Calculated properties

Q: What does r²SCAN+rVV10 give for CF2 adsorbed on AlN(0001), with OH on three in four of the top Al atoms and H2O on the rest (coverage 1.00 per nm², intact) (remark: the slab has an unscreened polarization field; the surface is metastable, as it has a lower form; at best metastable, as a reacted form is lower in r2SCAN+rVV10)?
A: The net Bader charge on the adsorbate is -0.06 e and the vacuum level shift on adsorption is 0.15 eV.

Task: estimate the ωB97X-D3(BJ) result for HfF4 + SnCl4 → HfClF3 + SnCl3F (gas-phase ligand exchange).
Answer: transition-state entropy at 298 K and 1 bar (relative to the separated reactants, singlet path, step 1 of 2) -157.3 J/(mol K) and zero-point contribution to the transition-state enthalpy (relative to the separated reactants, singlet path, step 1 of 2) 2.8 kJ/mol